Compound & Space group & Method & ρλ along the worst axis [×10⁻¹⁶ Ω m²] \\
\hline
In$_2$Pd$_8$As & Immm & r²SCAN & 22.1 \\